DFT results

With HSE06, we obtain for W on In's site in InGaZnO4 (P2/m) (Ga and Zn ordered in rows, charge +2, spin 1/2, on the In site with 6 O at a mean 2.19 Å, about Ci symmetry, nucleus: Zn with 4 O at 1.96 to 2.06 Å, 3.58 Å from the atom with the most spin, mean of 2 alike) (remark: sensitive to the k-mesh; the isotropic part lacks core polarization) an a_iso(⁶⁷Zn) of 4.33 MHz and a Zn-67 anisotropic HFCC A_dip (A∥ = A_iso + 2A_dip) of 0.28 MHz.
Calculations on the point defect S_O in wurtzite zinc oxide (P6₃mc, No. 186) (charge +1, spin 1/2, about C1 symmetry, nucleus: Zn with 3 O at 1.95 to 1.96 Å and 1 S at 2.27 Å, 2.27 Å from the atom with the most spin) with HSE06 (remark: this charge is never the stable one; not fully relaxed; probably depends on the cell's size; sensitive to the k-mesh; the isotropic part lacks core polarization) yield an a_iso(⁶⁷Zn) of -10.6 MHz and a Zn-67 anisotropic HFCC A_dip (A∥ = A_iso + 2A_dip) of -1.03 MHz.